The band of the O-H stretch of OH bonded to Si (the lower in wavenumber of 2 such; 2 modes per cell) at the reacting site after the step O-HfCl3* + Me2NNH2 → O-HfCl2(NHNMe2)* + HCl (earlier: HfCl4 binds at O-H and loses Cl as HCl) on Q³ α-cristobalite SiO$_2$(101) surface (4.9 SiOH nm⁻²) (cell covering 1.6 square nanometres) was studied in rev-vdW-DF2 (remark: not checked against measurements; the product may have lower forms), where its infrared intensity (per cell, field normal to the surface) equals 21 km/mol.